{"formula": "GaSr₆N₅", "sg": "P6₃/mcm", "case": "mobile electrons", "xc": "HSE06 + SOC", "thermopower S with 1e+18 carriers/cm³ at 600 K [μV K⁻¹]": -448, "thermopower S with 1e+19 carriers/cm³ at 600 K [μV K⁻¹]": -254, "thermopower S with 1e+20 carriers/cm³ at 600 K [μV K⁻¹]": -99}